First-principles data

Q: What does transition-state theory on r²SCAN+rVV10 give for the reaction O-H* + Ru(EtCp)2 → O-Ru(EtCp)* + EtCpH (Ru(EtCp)2 = bis(ethylcyclopentadienyl)ruthenium) at a full inhibitor layer of benzotriazole (bound by benzotriazole + OH* → C6H4N3* + H2O; 2.1 per nm²) on a-SiO2 with a surface OH coverage of 4.1 per nm² (supercell area 1.45 nm², p_gas = 10 Pa) (remark: not checked against measurements; an unconfirmed saddle; one patch of a glass that a learned potential made; the separated products may be too high; the slab has a lower form; with estimated vibrations)?
A: The base-10 logarithm of the per-site net rate in s⁻¹ at 150 °C, assuming no competing reactions is -21.4, the base-10 logarithm of the per-site net rate in s⁻¹ at 250 °C, assuming no competing reactions is -18.0 and the base-10 logarithm of the per-site net rate in s⁻¹ at 350 °C, assuming no competing reactions is -15.6.